Simulation summary

DFT-r2SCAN run on monoclinic hafnia in #14, complex formed by an O vacancy defect and a Sn-on-Hf substitution, defect charge +2, O site with CN = 3, host d(O–Hf) = 2.04–2.14 Å (remark: such values missed their lab check) finished: O 1s EB(defective) − EB(pristine) in the initial-state picture for an atom 3.2 Å from the defect centre = 0.69 eV, O 1s EB(defective) − EB(pristine) in the initial-state picture for an atom 3.3 Å from the defect centre = 0.49 eV, O 1s EB(defective) − EB(pristine) in the initial-state picture for an atom 3.4 Å from the defect centre = 0.39 eV, oxygen 1s initial-state core-level shift (CLS) in binding energy with respect to the pristine crystal, for the one atom with the lower value among 2 inequivalent types 3.5 Å from the center of the defect = 0.52 eV, initial-state O 1s core-level shift (CLS, binding-energy scale) from pristine bulk for one atom in the shell 3.5 Å from the defect center, higher in value of the shell's 2 site classes = 0.74 eV, O 1s EB(defective) − EB(pristine) in the initial-state picture for an atom 3.7 Å from the defect centre = 0.41 eV
DFT-r2SCAN run on low quartz (silicon dioxide), complex formed by a Si vacancy defect and a S-on-O substitution, net charge +2 e (remark: such values missed their lab check; an unsure alignment) finished: O 1s EB(defective) − EB(pristine) in the initial-state picture for an atom 2.1 Å from the defect centre = 3.45 eV, O 1s EB(defective) − EB(pristine) in the initial-state picture for an atom 2.3 Å from the defect centre = 3.34 eV, O 1s EB(defective) − EB(pristine) in the initial-state picture for an atom 2.6 Å from the defect centre = 1.77 eV, Si 2p EB(defective) − EB(pristine) in the initial-state picture for an atom 2.8 Å from the defect centre = 2.30 eV, initial-state O 1s core-level binding-energy shift relative to the perfect crystal, averaged over 2 atoms 2.9 Å from the defect center = 1.85 eV, O 1s EB(defective) − EB(pristine) in the initial-state picture for an atom 3.0 Å from the defect centre = 3.29 eV